Calculated properties

Formula	Symmetry	Theory	Remark	Highest-frequency Γ mode without LO–TO splitting [1/cm]
Na₂Li₂SrP₂	R3̄m, rhombohedral	PBEsol	without LO-TO splitting	384